DFT results

CrPd5P (P4/mmm) by WC → electronic density of states near the Fermi level (within about 0.4 eV) 0.681 states/eV per atom, spin polarization near the Fermi level 70.72 %, maximum local spin moment 3.395 μ_B
Ga2Al4N3P3 (P3m1, #156), point defect Te_{P} (next to 4 Ga), 1/12 substitution by optPBE-vdW (remark: doubtful: it includes the strain energy of another functional's geometry) → substitutional energy 1.87 eV